Computed values

MoRu (P-6m2), W-on-Mo substitution, 1 out of 18; GGA-PBEsol; density of states within about 0.4 eV of the Fermi level 0.935 states/eV per atom
ZrGe₃Si₂N₈ (Imm2), Ga-on-Ge substitution (6-fold site), 1 out of 6; PET-OMat-S (machine-learned potential); substitution energy 0.7 eV
TiTaNi4 (F-43m), Zr substituting for Ti, 1 in 4; GGA-PBE; substitution energy -0.1 eV
TiB (Pnma); GGA-PBEsol; density of states within about 0.4 eV of the Fermi level 0.532 states/eV per atom
W2Mo (Fmmm); EAM (force field); volume 16 Å³/atom
AlGa3N4 (P3m1); GGA-PBEsol; calculated widest gap near the Fermi level 2.283 eV; calculated gap between filled and empty levels 2.283 eV [lab value: Al0.25Ga0.75N (alloy, amorphous): optical gap = 4.1 eV (film, from transmission cutoff near 300 nm, UV-visible transmission)]
beta-GaS (P63/mmc), Cd substituting for Ga, 25% Cd; PBE+D3(BJ) (remark: doubtful); mean distance from the doped site to its 4 nearest neighbours 2.492 Å; change in volume per atom 2.916 %
TaSiC₂ (P-4m2), P-on-C substitution, 1 out of 16; DFT-LDA; density of states within about 0.4 eV of the Fermi level 0.463 states/eV per atom
V₃Ga (010) (Cmmm), d_slab = 6.2 Å; r2SCAN+rVV10; density of states within about 0.2 eV of the Fermi level 1.107 states/eV per atom
fluorite-type AuIn₂ (110), d_slab = 11.6 Å; LDA (VWN); calculated band gap 0.0 eV [lab value: bulk AuIn2 (Fm-3m): band gap = 0 eV (a metal, no gap)]
CdZnS₂ (R3m), neutral vacant Cd site (site 2 of 2), 32-site supercell, all Δμ = 0 relative to the elemental phases; PET-OMAD-S (machine-learned potential); formation energy 3.6 eV
TaMoS₄ (P-6m2), neutral vacant Ta site, 24-site supercell, all Δμ = 0 relative to the elemental phases; optB88-vdW (remark: doubtful: it includes the strain energy of another functional's geometry); formation energy 5.0 eV